First-principles data

Task: estimate the PBEsol + Landauer transport result for Cu substituting for Si at the (101) twin boundary in MnP-type NiSi (0.99 solute atoms per nm²) (remark: the same calculation in r2SCAN missed its lab check on pure metals' clean boundaries; a lower structure may exist; may not be converged).
Answer: excess specific resistance relative to the clean boundary 0.35 fΩ m², specific resistance (resistance × area) 1.95 fΩ m², average reflection probability R 55.3 % and area-normalised Landauer conductance, G/A 0.2828 ×10¹⁵ S/m²

Q: What does RPBE give for W diffusion along the Σ13 (31-40)[0001] symmetric tilt grain boundary in hcp Ru (remark: the same calculation in r2SCAN missed its lab check; may depend on the cell's width)?
A: The Em^[57̄20] (W interstitial/interstitialcy) is 2.09 eV.

Q: What does DD-r²SCAN give for Te_O in alpha-aluminium oxide in R3̄c (μ_tot(q = +3) = 1 μB, μ_tot(q = +2) = 0 μB, q = +3 in a metastable atomic configuration) (remark: one charge is never the lowest (negative U); such values missed their lab check)?
A: The E_rel (q = +3, from the q = +2 geometry) is 1.35 eV, the Huang–Rhys factor S for relaxation in charge state +3 from the geometry of charge state +2 is 29, the effective phonon energy at charge +3, +3/+2 configuration coordinate is 38 meV, the E_rel (q = +2, from the q = +3 geometry) is 1.53 eV, the Huang–Rhys factor S for relaxation in charge state +2 from the geometry of charge state +3 is 32 and the effective phonon energy at charge +2, +3/+2 configuration coordinate is 40 meV.

Task: estimate the PBEsol on HSE06 geometries result for Ga on Hf's site next to La on Zr's site in HfZrO4 in Pc (polar orthorhombic phase, Hf and Zr in alternate (001) planes, charge -1, spin 1/2, about C1 symmetry, nucleus: La with 8 O at 2.32 to 2.78 Å, part of the defect, 4.43 Å from the atom with the most spin) (remark: this charge is never the stable one; the isotropic part lacks core polarization).
Answer: isotropic HFCC for lanthanum-139 42.8 MHz and anisotropic ¹³⁹La hyperfine coupling constant b (A∥ = a + 2b) 26.1 MHz

Task: estimate the LAK on r²SCAN geometries result for an In atom (bonded to 5 O; 3.87 Å from the defect) at an O vacancy (charge +2; the missing O was bonded to 2 In and 1 Zn; nearest metals In at 2.4 Å, Zn at 2.5 Å, In at 2.6 Å, In at 3.3 Å and In at 3.6 Å) in amorphous mixed oxide of indium, gallium and zinc in the atomic proportions 10:1:1 (remark: such values missed their lab check, which had only other elements; a learned potential made the glass; the structure isn't a minimum in HSE06; includes a lasting rearrangement of the glass).
Answer: ¹¹⁵In NMR quadrupolar coupling parameter C_Q 272 MHz

Q: What does r²SCAN+rVV10 give for a bilayer of GaSe-type Ga2SSe (S-Ga-Ga-Se from the bottom) on PtSe2 with its upper layer shifted 5/12 of the cell's long diagonal from AbC CaaC stacking (site letters ordered from the bottom, upper-case letters for anions, strained to a shared in-plane lattice, AbC AbbA configuration at 1/3) (remark: not checked against measurements)?
A: The energy relative to AbC AbbA stacking is 9.71 meV per unit cell, the interlayer separation measured between the facing planes of atoms is 3.200 Å and the potential step ΔV (upper minus lower vacuum) is 336.7 mV.

Task: estimate the r²SCAN+rVV10 result for the band of the rock of CH3 bonded to N (mixed with the rock of CH3 bonded to C; the higher in wavenumber of 2 such; 3 modes per cell) at the reacting site before the step O-H* + O-Hf(NEtMe)3* → (O)2Hf(NEtMe)2* + HNEtMe (earlier: Hf(NEtMe)4 binds at O-H and loses NEtMe as HNEtMe) on amorphous SiO₂ with 4.1 OH/nm² (lateral cell size 1.5 nm²) (remark: not checked against measurements; one small patch, and a learned potential made the glass).
Answer: IIR per cell (E ⊥ surface) 19 km/mol

Q: What does RPBE on r²SCAN geometries give for Feᵢ in TiTaN₂ in I4₁/amd (ordered alloy) (remark: not checked against measurements)?
A: The heat of solution of Fe from bulk iron is 5.47 eV.

Task: estimate the B3LYP-D4/C-PCM result for transition state 3 of Si-N scission in the silicon nitride model cluster SiF₃-N(SiH₃)₂ by F⁻ in water (4 further explicit waters, etchant at 1 mol/L, associative path; at this point: 3 H transfers).
Answer: distance between the central Si and the leaving N 1.904 Å and magnitude of the imaginary frequency ν‡ 650 cm⁻¹

Task: estimate the r²SCAN+rVV10 result for a gain peak (mostly the antisymmetric C-H stretch of CH3 bonded to Si) in the infrared difference spectrum (after less before, reacting groups only, field normal to the surface, 20 cm-1 line width) of the step O-H* + SiMe3(NMe2) → O-SiMe3* + HNMe2 on OH-functionalized Si(111) surface with one group bonded to each top-layer Si (lateral cell size 1.2 nm²) (remark: an idealized termination; the product may have lower forms).
Answer: harmonic frequency 3097 cm⁻¹

Task: estimate the r²SCAN-D4//ωB97X-D3(BJ) result for the reaction Mn(SiH₃)(CO)₅(g) → Mn(CO)₅(g) + SiH₃(g) (remark: not checked against measurements).
Answer: bond dissociation energy at 0 K 2.48 eV

Q: What does RPBE give for the Pd3Si-terminated Fe2P-type Pd2Si(0001) / 7.4 F atoms per nm² / Pd3Si2-terminated Fe2P-type Pd2Si(0001) junction (listed from the bottom up, close-packed rows parallel, the two leads twinned) (remark: the same calculation in r2SCAN missed its lab check; an idealized interface; the parted faces rebuild; a lower structure may exist)?
A: The minimum work of separation is 0.78 J/m².

Task: estimate the r²SCAN on HSE06 geometries result for Ag on Si's site in 4H-SiC in P63mc (4H polytype, charge -2, spin 1/2, on the hexagonal site of Si, about C1 symmetry, nucleus: Si with 4 C at 1.83 to 1.90 Å, 4.94 Å from the atom with the most spin).
Answer: site spin magnetisation (Voronoi-cell integration) 0.015 electrons

Task: estimate the LC-ωPBE-D3(BJ)/SMD//B3LYP-D4 result for the breaking of the boron–oxygen bond of BF₂–OSi(OH)₃, a molecular model of borosilicate glass, by the F⁻ anion in water (3 additional explicit water molecules, 1 M etchant, associative mechanism) (remark: this method missed its lab check; no saddle was found, so a constrained structure stands in for it).
Answer: free energy of TS1 (B–O formation with H transfer) relative to the isolated reactants at 25 °C 14.2 kJ/mol

Q: What does HSE06 give for Re_Cd in cubic cadmium(II) telluride (remark: a further charge may be stable)?
A: The lowest stable charge state q is 0.00 e.

Q: What does optB88-vdW//rev-vdW-DF2 give for the decomposition of adsorbed AlCl₃ to adsorbed AlCl₂ and adsorbed Cl on aluminum-terminated θ-CuAl₂(001) with 6.8 preadsorbed iodine atoms per square nanometer (simulation cell of 1.46 nm² in the surface plane) (remark: the same calculation in rev-vdW-DF2 missed its lab check on clean surfaces' barriers; the saddle has no imaginary mode on a rigid slab; the surface itself rearranges; the layer rearranges into a higher form than its reference, and a lower one may exist; it binds differently on the clean surface)?
A: The coverage-induced shift of the transition-state energy from its clean-surface value, both relative to the gas phase is 1.88 eV.

Task: estimate the r2SCAN result for Pd_Ti in titanium disilicide in Cmcm (chemical potentials bounded by the elemental phases or spontaneous vacancy formation, competing compounds not considered) (remark: not checked against measurements).
Answer: defect formation energy of dissolved Pd, Ti-rich chemical potentials, bulk Pd reference 2.49 eV and defect formation energy of dissolved Pd, Si-rich chemical potentials, bulk Pd reference 1.08 eV

Q: What does r2SCAN give for a Zn atom (bonded to 4 O; 2.39 Å from the defect) at interstitial H (charge +1; as a hydroxyl; nearest metals Zn at 2.4 Å, Zn at 2.4 Å, In at 2.5 Å, In at 2.6 Å and In at 2.7 Å) in amorphous mixed oxide of indium, gallium and zinc in the atomic proportions 2:1:3 (remark: not checked against measurements; a learned potential made the glass; without the cell's charged background, about 0.2 eV higher per unit of positive charge; with the core hole its sign may differ)?
A: The ΔEB(Zn 1s, initial state) with respect to the pristine-film Zn average is 0.32 eV and the Zn 1s BE shift (initial state only, same atom, defective minus pristine) is 0.03 eV.

Task: estimate the r²SCAN-D4/SMD//B3LYP-D4 result for Zn-O bond cleavage in Zn(OH)(H₂O)₂-OIn(OH)₂(H₂O) (a cluster model for In, Ga, Zn or Sn oxides such as IGZO or ITO) by HF₂⁻ in aqueous solution (microsolvated by 3 extra waters, 1 mol/L etchant, metal binds the entering ligand first) (remark: this method missed its lab check; the metal has fewer neighbors than in many solids, so may react far more easily than its film; the metal may hold too few waters; ωB97M-V's barriers on metals are below measured ones; forms with a further bridge, which can be much lower, were left out).
Answer: effective activation Gibbs energy at 25 °C (maximum rise above the lowest preceding minimum, reactants and off-path minima included) 28.6 kJ/mol and base-10 logarithm of the per-bond Eyring rate in s⁻¹ at 25 °C and an etchant concentration of 1 mol L⁻¹ 7.8

Task: estimate the PBEsol result for the band of the Si-O stretch of OH bonded to Si (mixed with the bend of OH bonded to Si; motion of the slab's own bonds; the lower in wavenumber of 2 such; 3 modes per cell) at the reacting site before the step O-H* + SiMe3(NMe2) → O-SiMe3* + HNMe2 on Si0.5Ge0.5(100), with OH on each dimer's Si and H on its Ge, on alternate sides of the row (1.2 nm² cell) (remark: not checked against measurements; one random arrangement of the alloy; rough, from few k-points).
Answer: integrated IR absorption intensity per cell, summed over both in-plane polarisations 410 km/mol

Task: estimate the LDA result for magnesium- and antimony-doped TiO₂ anatase (2 Mg and 4 Sb in place of titanium in 12 formula units) (space group P1̄, lowest-energy configuration sampled, fully relaxed at zero pressure, a ≤ b in the parent anatase frame, single domain, strain held fixed, 0 K) (remark: the same calculation in r2SCAN+rVV10 missed its lab check).
Answer: b-axis large-signal dielectric constant κ for a ±1 MV/cm field swing 28.0, P(1 MV/cm) − P(0) along b 2.39 μC/cm² and energy-storage density W at E = 1 MV/cm (E ∥ b) 1.19 J/cm³

Q: What does PBEsol give for the band of the O-H stretch of hydrogen-bonded OH bonded to two Hf (2 modes per cell) at the reacting site before the step O-H* + MoOCl4 → O-MoOCl3* + HCl on hydroxylated monoclinic HfO2(-111), with 2.3 terminal OH and 2.3 bridging OH per nm² (1.3 nm² cell) (remark: such values missed their lab check in r2SCAN+rVV10; other bonds also changed, which the equation doesn't show)?
A: The intensity-weighted band center in the harmonic approximation is 2684 cm⁻¹.

Q: What does HSE06 give for P on Ge's site next to a vacancy of Ge in diamond-cubic Ge in Fd-3m (at the measured lattice, charge -3, C3v symmetry)?
A: The average P–Ge bond length (3 bonds of the defect P, 64-site supercell, single k-point) is 2.384 Å.

Q: What does rev-vdW-DF2 on r²SCAN+rVV10 geometries give for the system of one Cl atom and an unsupported 1H-MoS₂ monolayer with one vacant S site in its upper face (where it lands from below)?
A: The magnetic moment from the integrated net spin density is 1 μ_B.

Q: What does r²SCAN molecular dynamics give for the recoil ejection of O from the surface of fluorinated anatase TiO2(001), with 4.7 terminal F per nm² (single recoil event of 13.44 eV, O knocked outward at 0° to the surface normal, starting 1.90 Å below the highest atom, 3 O-Ti bonds to the substrate, 1.28 nm² supercell at 0 K)?
A: The height of the O atom above its initial position at 48.29 fs is 3.53 Å and the height of the O atom above its initial position at 65.35 fs is 4.06 Å.

Q: What does ωB97M-V//ωB97X-D3(BJ) give for the ligand-exchange pathway from HfCl₄ + In(CH₃)₃ to Hf(CH₃)Cl₃ + In(CH₃)₂Cl in the gas phase?
A: The Eckart tunnelling factor κ at 100 °C for the highest TS is 1, the Eckart tunnelling factor κ at 200 °C for the highest TS is 1, the Eckart tunnelling factor κ at 300 °C for the highest TS is 1 and the Eckart tunnelling factor κ at 400 °C for the highest TS is 1.

Q: What does r²SCAN + T-matrix and Boltzmann transport give for Se_O in beta-gallia in C2/m (threefold-coordinated O site with two octahedral Ga neighbors, charge state +2, Se relaxed off-site, no free-carrier scattering, 1×10²⁰ defects/cm³) (remark: this method missed its lab check on dopants that give free carriers; the defect's scattering is probably a little low; the longest shear waves are probably too slow)?
A: The mode-averaged phonon-defect scattering rate at ν = 1 THz is 2.0 ns⁻¹.

Task: estimate the r²SCAN+rVV10 result for an In atom (in CH3In; bonded to C, and to 3 Pd of the surface) of reacted InMe3 (split into CH3In (on Pd) and 2 × CH3 (on Pd)) on bare Pd(111) (coverage 0.95 per nm²) (remark: other products may be lower).
Answer: d_In-C 2.15 Å, minimum In–Pd bond distance to the substrate 2.58 Å, max. In-Pd bond length (adsorbate-substrate) 2.63 Å and vertical distance above the highest heavy atom of the adsorbate-free surface 2.1 Å

Q: What does HSE06 on r²SCAN geometries give for BAs (F-43m) at 6.25% Sn occupancy of the B site (2.3×10²¹ Sn atoms per cm³) (neutral dopants on a regular lattice, r2SCAN cell of the dopant-free crystal, SOC off) (remark: not checked against measurements)?
A: The EF − E_CBM of the pure host at equal electron concentration with a homogeneous compensating background charge is 0.459 eV.

Task: estimate the rev-vdW-DF2//r²SCAN+rVV10 result for the reaction Co(hfac)* + F* + Hhfac(g) → Co(hfac)2* + HF(g) at a top Co atom (originally bonded to 5 F) on CoF₂(110) (lateral cell area of 1.25 nm²) (remark: not checked against measurements; its electronic state is in doubt).
Answer: reaction energy of the ligand's uptake 0.19 eV

Task: estimate the LAK on r²SCAN geometries result for an O atom (bonded to 1 In and 2 Ga; 2.72 Å from the defect) at interstitial H (charge -1; as H on metal; nearest metals In at 1.7 Å, In at 3.0 Å, Ga at 3.1 Å, Ga at 3.3 Å and Ga at 3.6 Å) in amorphous In-Ga-Zn oxide (In:Ga:Zn = 2:3:1) (remark: such values missed their lab check; a learned potential made the glass; usually not the lowest form at this charge).
Answer: ¹⁷O C_Q 5.16 MHz

Q: What does HSE06 on r²SCAN geometries give for an O atom (bonded to 1 In and 3 Zn; 3.29 Å from the defect) at an O vacancy (charge 0; the missing O was bonded to 1 In and 3 Zn; nearest metals Zn at 1.5 Å, Zn at 1.7 Å, Zn at 1.8 Å, In at 2.8 Å and In at 2.9 Å) in non-crystalline In-Zn oxide of metal composition In:Zn = 1:2 (remark: such values missed their lab check; a learned potential made the glass)?
A: The ¹⁷O C_Q is -3.54 MHz.